Calculated properties

The (V_O–In_Hf) defect complex in monoclinic hafnium dioxide (P21/c, no. 14) (charge -2, spin 1/2, on the O site with 3 Hf at a mean 2.08 Å, about C1 symmetry, nucleus: O with 3 Hf at 2.04 to 2.14 Å, 3.78 Å from the atom with the most spin) was studied in PBEsol on HSE06 geometries, where its isotropic ¹⁷O hyperfine constant A_iso equals -8.64 MHz, its anisotropic ¹⁷O hyperfine coupling constant b (A∥ = a + 2b) equals -0.99 MHz, its eQV_zz/h at the ¹⁷O nucleus equals 1.00 MHz and its Voronoi spin population of the atom equals 0.016 electrons.
Within DD-PBE0 on HSE06 geometries, the (Cu_i–N_O) defect complex in quartz (silicon dioxide) (P3221, no. 154) (charge +2, spin 1, about C1 symmetry, nucleus: O with 2 Si at 1.64 to 1.66 Å, 2.52 Å from the atom with the most spin) is found to have an isotropic ¹⁷O hyperfine constant A_iso of -13.0 MHz, an anisotropic ¹⁷O hyperfine coupling constant b (A∥ = a + 2b) of -2.98 MHz, an eQV_zz/h at the ¹⁷O nucleus of -4.81 MHz and a Voronoi spin population of the atom of 0.036 electrons.
Within DD-PBE0 on HSE06 geometries, La_Zr in monoclinic zirconium oxide (P21/c, no. 14) (charge +1, spin 1, about C1 symmetry, nucleus: O with 1 O at 2.11 Å and 4 Zr at 2.22 to 2.45 Å, 2.11 Å from the atom with the most spin) (remark: a lower, rearranged state exists) is found to have an isotropic ¹⁷O hyperfine constant A_iso of -34.0 MHz, an anisotropic ¹⁷O hyperfine coupling constant b (A∥ = a + 2b) of -35.9 MHz, an eQV_zz/h at the ¹⁷O nucleus of -7.09 MHz and a Voronoi spin population of the atom of 0.445 electrons.
A vacancy of Al next to a vacancy of O in θ-Al2O3 (C2/m) (charge +1, spin 1, on the Al site with 4 O at a mean 1.77 Å and the O site with 3 Al at a mean 1.83 Å, about C1 symmetry, nucleus: O with 4 Al at 1.80 to 2.03 Å, 2.63 Å from the atom with the most spin) was studied in DD-PBE0 on HSE06 geometries, where its isotropic ¹⁷O hyperfine constant A_iso equals -3.64 MHz, its anisotropic ¹⁷O hyperfine coupling constant b (A∥ = a + 2b) equals -2.48 MHz, its eQV_zz/h at the ¹⁷O nucleus equals -0.95 MHz and its Voronoi spin population of the atom equals 0.025 electrons.
The (Zn_Ga–Si_Ga) defect complex in indium gallium zinc oxide (P2/m, no. 10) (Ga and Zn ordered in rows, charge +1, spin 1/2, about C1 symmetry, nucleus: O with 2 Ga at 1.91 to 2.14 Å and 2 Zn at 1.98 to 2.01 Å, 2.64 Å from the atom with the most spin) was studied in r²SCAN on HSE06 geometries (remark: in a test radical the isotropic part was over 25% off the all-electron value), where its isotropic ¹⁷O hyperfine constant A_iso equals -10.2 MHz and its anisotropic ¹⁷O hyperfine coupling constant b (A∥ = a + 2b) equals -11.4 MHz.